Computed values

At the HSE06 level, a (10-10)-oriented slab of Sc3RhAl3Sn2 (thickness ≈ 12 Å, indices referred to the ordered cell) shows a work function of 3.7 eV.
At the r2SCAN level, a neutral tantalum vacancy in Hf3TaC2N2 (space group Cmmm, orthorhombic) (supercell of 32 atoms) shows a density of states within about 0.4 eV of the Fermi level of 0.196 states/eV per atom.